Relaxed structures from a DFT study of Rh(CH2CHCH2)(CO)2 adsorbed on Si-terminated MnP-type RhSi(011) (axes b < a < c) precovered with 3.8 N(CH3)2 per nm²

They can include metastable forms and reference structures, such as a clean host or a free molecule. Learned potentials proposed many of the starting structures, and made any amorphous part.

A slab (C12H36N6Rh48Si48), relaxed in rev-vdW-DF2 with the first 48 atoms held:
150
Lattice="13.2151 0 0 -5.5688 11.9845 0 0 0 27.5" pbc="T T F"
Si 12.645 1.027 6
Si 5.431 1.414 6
Si 7.949 4.023 6
Si 0.735 4.41 6
Si 3.253 7.019 6
Si 9.255 7.406 6
Si -1.443 10.016 6
Si 4.559 10.403 6
Rh 10.353 0.718 6.726
Rh 1.421 2.201 6.726
Rh 5.657 3.714 6.726
Rh 9.94 5.197 6.726
Rh 0.961 6.71 6.726
Rh 5.244 8.194 6.726
Rh -3.735 9.707 6.726
Rh 0.548 11.19 6.726
Rh 3.475 0.243 6.992
Rh 7.711 1.756 6.992
Rh -1.221 3.239 6.992
Rh 3.015 4.752 6.992
Rh 7.298 6.235 6.992
Rh -1.681 7.748 6.992
Rh 2.602 9.231 6.992
Rh 6.838 10.744 6.992
Si 3.701 2.543 7.718
Si 9.702 2.93 7.718
Si -0.995 5.539 7.718
Si 5.006 5.926 7.718
Si 7.524 8.535 7.718
Si 0.31 8.922 7.718
Si 2.828 11.531 7.718
Si -4.386 11.918 7.718
Si 0.161 2.173 8.795
Si 6.162 2.559 8.795
Si 8.68 5.169 8.795
Si 1.466 5.556 8.795
Si 3.984 8.165 8.795
Si -3.23 8.552 8.795
Si -0.712 11.161 8.795
Si 5.289 11.548 8.795
Rh 6.848 0.35 9.521
Rh 11.084 1.863 9.521
Rh 2.152 3.346 9.521
Rh 6.388 4.859 9.521
Rh -2.544 6.343 9.521
Rh 1.692 7.856 9.521
Rh 5.975 9.339 9.521
Rh -3.004 10.852 9.521
Rh 4.238 1.395 9.714
Rh 8.434 2.931 9.709
Rh -0.465 4.392 9.723
Rh 3.738 5.931 9.721
Rh 8.058 7.38 9.718
Rh -0.963 8.918 9.722
Rh 3.365 10.378 9.709
Rh 7.56 11.912 9.709
Si 9.117 0.705 10.457
Si 1.931 1.074 10.456
Si 4.428 3.725 10.46
Si 10.451 4.092 10.467
Si -0.283 6.715 10.498
Si 5.772 7.068 10.495
Si 8.239 9.698 10.461
Si 1.077 10.057 10.454
Si 5.647 0.397 11.702
Si 11.691 0.768 11.672
Si 0.9 3.435 11.679
Si 6.938 3.819 11.704
Si 9.475 6.407 11.72
Si 2.25 6.798 11.723
Si 4.782 9.4 11.717
Si -2.437 9.764 11.708
Rh 3.31 0.137 12.173
Rh 7.696 1.573 12.172
Rh -1.415 3.139 12.199
Rh 3.003 4.549 12.198
Rh 2.442 9.152 12.182
Rh 6.838 10.547 12.187
Rh 7.122 6.173 12.253
Rh -1.67 7.552 12.257
Rh 4.998 2.582 12.404
Rh 9.19 4.132 12.428
Rh 4.509 7.12 12.442
Rh 8.817 8.603 12.424
Rh -0.167 10.11 12.405
Rh 0.71 1.121 12.455
Rh 0.293 5.599 12.452
Rh 4.109 11.593 12.451
Si 9.899 1.926 13.032
Si 2.716 2.306 13.023
Si 5.206 4.938 13.269
Si -1.984 5.302 13.287
Si 0.55 7.953 13.316
Si 6.542 8.33 13.318
Si -4.196 10.894 13.295
Si 1.826 11.27 13.289
H 2.872 8.586 14.812
H 7.341 4.035 14.919
H -3.253 8.809 14.925
H 6.163 10.678 14.855
H -0.458 10.94 14.892
N 5.295 4.527 14.968
N -2.31 5.194 15.003
H 9.339 6.601 14.985
N 0.893 7.893 15.025
N 6.357 8.589 15.033
N -3.82 10.829 14.996
N 1.555 11.553 14.987
H -0.904 3.647 15.246
H 1.375 0.89 15.311
H 3.243 4.887 15.258
H 9.077 0.254 15.354
H 6.553 6.558 15.506
H -1.016 7.19 15.528
C 6.475 3.966 15.597
C 2.192 8.205 15.591
C 6.069 9.886 15.615
C 0.265 11.351 15.617
C 9.864 5.936 15.687
C -3.41 9.61 15.665
H 6.324 2.896 15.845
C -1.695 4.16 15.813
C 4.107 4.47 15.798
C 8.133 0.081 15.891
C -3.903 11.976 15.877
H 5.423 0.324 15.999
H 2.653 7.302 16.04
C -0.065 7.441 16.012
C 6.342 7.512 16.001
H 5.037 9.917 16.021
H 3.86 3.427 16.084
H 10.777 3.397 16.127
H 9.117 5.249 16.126
H -2.459 9.765 16.211
H 2.639 0.188 16.369
H 7.813 1.036 16.353
H 2.104 8.97 16.387
H -4.169 9.266 16.396
H 6.765 10.108 16.446
H 6.717 4.5 16.537
H -2.939 6.549 16.514
H 0.302 6.542 16.546
H 5.358 7.433 16.505
H 0.341 10.65 16.472
H -1.249 4.593 16.729
H 4.255 5.05 16.73
H 2.764 11.346 16.71
H -4.658 11.816 16.671
H 7.106 7.684 16.786
H -0.247 8.227 16.772
